Calculated properties

Compound, Space group, Method, Smallest first-neighbour distance of silicon [Å], Longest Si–X distance (X = first-shell neighbor) [Å]
SnGeSiS₆, Cc, DFT (PBE), 2.133, 2.179
TaNbMoSi₆, P2, DFT (PBEsol), 2.535, 3.281
CSi₂N₄, P2₁/m, DFT (PBEsol), 1.706, 1.752
HfTi₂Ni₂Si₃, Pm, DFT (PBEsol), 2.269, 2.918